Pb₂MgI₆ (C2/m, No. 12) / PET-MAD-S 1.6+D3(BJ) (machine-learned potential) / bulk modulus 13 GPa
CdMgSi₂P₄ (I-4, No. 82) / PET-MAD-S 1.6 (machine-learned potential) / bulk modulus 76 GPa
Ti3Pt4 (I4/mmm) / MACE-MPA-0 (machine-learned potential) / bulk modulus 166 GPa
MgSr₅ (P4/mmm, No. 123) / PET-OMat-S (machine-learned potential) / bulk modulus 13 GPa
La3Y3Li3Mg2Al (Imm2) / MACE-MPA-0 (machine-learned potential) / bulk modulus 32 GPa
Zn₂Mg₂S₃Te (Cmmm, No. 65) / r²SCAN / bulk modulus 76 GPa
wurtzite ZnSe (P63mc), at 4 GPa / GGA-PBEsol / bulk modulus 82 GPa [experiment: ZnSe (F-43m) at ambient pressure: bulk modulus 62.5 GPa]
La₂CaTe₃ (P-3m1, No. 164) / SevenNet-l3i5 (machine-learned potential) / bulk modulus 38 GPa
AlPS2Se2 (C2) / LDA / bulk modulus 29 GPa
GaCuPdIr (F-43m, No. 216) / HSEsol+SOC / bulk modulus 225 GPa
CdPb₂S₃ (P-3m1, No. 164) / LDA / bulk modulus 73 GPa
RhLuF₆ (R-3, No. 148) / HSE06 (remark: doubtful: it relaxed to a cell whose proportions differ from the given one's by over 8%) / bulk modulus 13 GPa
Al₃PtHf₂ (Cmmm, No. 65) / PET-OMat-S (machine-learned potential) / bulk modulus 130 GPa
Sc2TiN2 (Immm) / GGA-PBEsol / bulk modulus 167 GPa
NbInO₄ (Cmcm, No. 63) / GGA-PBEsol / bulk modulus 71 GPa [experiment: NbInO4 (wolframite, P2/c): bulk modulus 179 GPa]
In3Al3Sb5As (P3m1) / GGA-PBEsol / bulk modulus 49 GPa
Y3Mg2Al (P4/mmm) / GGA-PBEsol / bulk modulus 51 GPa
GaPO₄ (C222₁, No. 20) / r²SCAN / bulk modulus 17 GPa
InAl₂GaAs₂PSb (Pm, No. 6) / GGA-PBEsol / bulk modulus 63 GPa
GaSc₂N₃ (P2₁/m, No. 11) / PET-OMAD-S (machine-learned potential) / bulk modulus 208 GPa
ordered GaAs₀.₈Sb₀.₂ (Imm2, No. 44) / GFN1-xTB (tight binding) / bulk modulus 56 GPa
NbHf₃CN₃ (P3m1, No. 156) / PET-OMat-S (machine-learned potential) / bulk modulus 245 GPa
InMo₃ (Pm-3n, No. 223) / HSE06 / bulk modulus 235 GPa
CdCaF₂Cl₂ (P2/m, No. 10) / rVV10 / bulk modulus 28 GPa